CuPdAu7 (No. 149) by PET-OMat-S (machine-learned potential) => E_form -0.05 eV per atom
Cd5MgSTe5 (No. 156) by PET-OMat-S (machine-learned potential) => E_form -0.54 eV per atom